Crystal; Symmetry; System; Theory; Remark; Result
InSbTe4; C2/m; (100) facet, 11.1-Å-thick slab; mBEEF; -; work function 5.29 eV
Ag2PdSn; P-6m2; -; HISS; -; density of states within about 0.4 eV of the Fermi level 0.328 states/eV per atom
Hf3S3Se2Te; Cm; freestanding sheet, 2 layers thick; r²SCAN+D3(BJ); -; cleavage energy 0.33 J/m2
VTaO4; P2/c; neutral point defect Va_{O} (next to 1 Ta and 2 V), 24-atom host supercell; DFT-HSE06; doubtful; theoretical widest gap near the Fermi level 1.192 eV
MgCd2Zn3O6; Pm; In substituting for Cd (site 1 of 2), 1 in 4; DFT-HSE06; -; "theoretical widest gap near the Fermi level 1.603 eV; theoretical gap between filled and empty levels 0.000 eV"
NbNi4; Imma; (001) facet, 12.2-Å-thick slab; HSE12; doubtful: it includes the strain energy of another functional's geometry; surface energy 2.33 J/m2
Sr2Pt4AlSi3; C222; point defect Eu_{Sr}, sublattice concentration 1/6; BEEF-vdW; doubtful: it includes the strain energy of another functional's geometry; substitution energy -0.32 eV
Al8C3N4; R-3m; point defect Fe_{Al} (next to 1 C and 3 N), sublattice concentration 1/24; DFT-r2SCAN; -; "lattice constant a 3.221 Å; lattice constant c 55.35 Å; mean distance from the doped site to its 4 nearest neighbours 2.034 Å; change in volume per atom 0.427 %"
angelellite (Fe4As2O11); P-1; -; DFT-PBEsol; not the ground state; magnetic moment 1.05 μB/atom
NiAgCu2; R3m; -; DFT-PBEsol; -; "transverse speed of sound in a polycrystal 2.404 km/s; elastic Debye temperature 346.3 K"
YIr2B2; Fddd; (010) surface, 6.9 Å film; DFT (LDA); -; density of states within about 0.2 eV of the Fermi level 0.513 states/eV per atom
NaCaLuH6; P-6; -; DFT-HSE06; -; "theoretical widest gap near the Fermi level 4.226 eV; theoretical gap between filled and empty levels 4.226 eV"